Calculations on vacancy-assisted Mo migration in TaC [Fm-3m] (Ta-site substitutional–vacancy pair, vacancy also on the Ta site) with optB86b-vdW on r²SCAN geometries (remark: the same calculation in r2SCAN missed its lab check; a lower path may be missing) yield an activation energy of diffusion at a fixed vacancy concentration of 4.99 eV.

Calculations on the V + Ir system (two neutral atoms in free space) (Φ = V/V_C, with V_C the bare-nucleus Coulomb repulsion, lowest electronic state found) with scalar-relativistic r²SCAN (remark: not checked against measurements; r2SCAN's free V atom has a configuration that isn't the lowest in CCSD(T); lacks spin-orbit coupling, which matters here) yield a screening function at an interatomic distance of 1 Å of 0.00520, a screening function at an interatomic distance of 1.1 Å of 0.00336, a screening function at an interatomic distance of 1.2 Å of 0.00210, a screening function at an interatomic distance of 1.3 Å of 0.00123, a screening function at an interatomic distance of 1.4 Å of 0.000635 and a screening function at an interatomic distance of 1.5 Å of 0.000247.

Calculations on substitutional Be in C [Fd-3m] (N↑ − N↓ equivalent to 1 μB at q = -1 and 0 μB at q = -2) with DD-r²SCAN yield a ΔQ (-1/-2) of 0.46 amu^½ Å and a maximum atomic displacement between charge states -1 and -2 of 0.11 Å.

Calculations on the etch step HF(g) → F (on 1 Ir) + H (on 1 Ir) (HF breaking its H-F bond) on clean Ir(111) surface (1.02 nm² surface cell) with r²SCAN+rVV10 yield a QTAIM charge of the reacting F atom in the transition state of -0.62 e and a QTAIM charge of the reacting H atom in the transition state of 0.32 e.

Calculations on an O vacancy with added 2 H near the interface of amorphous HfO2 on amorphous InGaZnO4 (0.0 Å into the amorphous HfO2 from interface 1) with HSE06 hybrid DFT (remark: one site in one model; one charge is only metastable; the glass itself may hold the carrier; the passivant doesn't stay bonded at the defect; the defect moves or rebonds away from this site; includes a wider rearrangement of the stack; this method missed its lab check) yield a (+3/+2) charge transition level above the VBM of amorphous InGaZnO4 of 2.63 eV.

With r²SCAN+rVV10//rev-vdW-DF2, we obtain for Al(C2H5)3 on C2H5-covered, Al-terminated θ-CuAl2(001) (C2H5 coverage 6.2 nm⁻²) (surface cell area 1.46 nm²) (remark: the same calculation in rev-vdW-DF2 missed its lab check on clean surfaces; the surface itself rearranges) a binding energy to the surface (negative if bound) of -0.65 eV.

Calculations on SiMe4 adsorbed on β-Si3N4(0001) with 6.0 NH2 and 6.0 NH per nm² (molecular adsorption, coverage 0.67 nm⁻²) with HSE06-D3//r²SCAN+rVV10 (remark: not checked against measurements) yield a ΔE_ads (negative means binding) of -0.48 eV.

With ωB97X-D3(BJ), we obtain for gaseous InH(OH)⁺ (singlet, cation of: hydrido(hydroxo)indium) a Hirshfeld charge of the indium atom of 1.11 e, a Hirshfeld charge of the monatomic H ligand on the In center of 0.02 e and a q_Hirshfeld(OH) of -0.13 e.

Calculations on oxygen vacancy near the a-Al2O3/a-In3GaZn2O8 interface (5.1 Å into the amorphous Al2O3 from interface 2, total charge +1, reaction: H in the O vacancy → the vacancy + H on a nearby anion) with r²SCAN + transition-state theory with a kT/h prefactor (remark: one path at one site in one model; not checked against measurements) yield a common logarithm of the forward rate coefficient in s⁻¹, with zero-point correction, at 125 °C of -14.2, a common logarithm of the forward rate coefficient in s⁻¹, with zero-point correction, at 400 °C of -2.9, a log10(k_rev/s⁻¹) with zero-point energy correction at 125 °C of 6.7 and a log10(k_rev/s⁻¹) with zero-point energy correction at 400 °C of 9.5.

With r2SCAN meta-GGA, we obtain for Hf0.5Zr0.5O2 (polar orthorhombic, No. 29) doped with Y and W on 12.5% and 6.25% of the cation sites respectively (fully relaxed, one Hf13Zr13Y4W2O64 special quasirandom structure (SQS), single-domain, x_1 along the long axis and x_3 along P, with P referenced to fluorite) (remark: not checked against measurements) a d33 piezoelectric coefficient of -2.6 pm/V, a d31 piezoelectric coefficient of -7.0 pm/V, a d32 piezoelectric coefficient of -1.8 pm/V, a d15 piezoelectric coefficient of -5.7 pm/V, a d24 piezoelectric coefficient of 6.7 pm/V and a film piezoelectric modulus d33,f under substrate clamping, along c of -4.85 pm/V.

Calculations on an O atom (bonded to 2 In and 1 Zn; 3.59 Å from the defect) at an O vacancy holding one H (charge -1; as H on metal; the missing O was bonded to 1 In, 1 Ga and 1 Zn; nearest metals Zn at 1.6 Å, Ga at 2.0 Å, In at 2.5 Å, Ga at 3.2 Å and Zn at 3.7 Å) in low-density amorphous InGaZnO4 (4.75 g/cm³) with HSE06 on r²SCAN geometries (remark: such values missed their lab check; a learned potential made the glass; metals trap two of the electrons, and in HSE06 such forms are almost never as stable as charge +1) yield a NQCC C_Q for ¹⁷O of 5.96 MHz.

Calculations on an O atom (bonded to 3 In and 1 Zn; 2.91 Å from the defect) at an O vacancy holding one H (charge +1; as H on metal; the missing O was bonded to 1 In, 2 Ga and 1 Zn; nearest metals Ga at 1.8 Å, In at 2.0 Å, Ga at 2.5 Å, Zn at 2.6 Å and Ga at 3.7 Å) in amorphous In-Ga-Zn oxide (In:Ga:Zn = 1:2:1) with LAK on r²SCAN geometries (remark: such values missed their lab check; a learned potential made the glass) yield a NQCC C_Q for ¹⁷O of -2.53 MHz.

With r2SCAN meta-GGA, we obtain for Cu-for-Ru substitution in amorphous Ru50Ta50 (site-averaged) (remark: not checked against measurements; a learned potential made the glass; only 2 sites gave a value) an E_sub (vs. bulk Cu and bulk Ru) of 0.39 eV.

With rev-vdW-DF2//r²SCAN+rVV10, we obtain for fluorine atom adsorbed on the clean (10-10) facet of AlN (adsorbate density 1.08 nm^-2) (remark: not checked against measurements) a ΔE_ads (negative means binding) of -4.76 eV and an E_ad referenced to 0.5 F2 of -3.58 eV.

Calculations on polar orthorhombic (Pca21) HfO2 with Si on 6.25% of the cation sites (clamped to the polar phase's (111) plane at 0% biaxial strain, in its own lowest orientation, one quasi-random Hf30Si2O64 cell) with r²SCAN+rVV10 (remark: not checked against measurements) yield a computed electronic band gap (counting any defect levels) of 4.9 eV.

With r²SCAN-D4//PBE0-D3(BJ), we obtain for the gas-phase reaction HfCl4(NH2Me) → HfCl4 + MeNH2 (remark: not checked against measurements) a bond strength as the dissociation enthalpy at T = 298 K of 103.5 kJ/mol.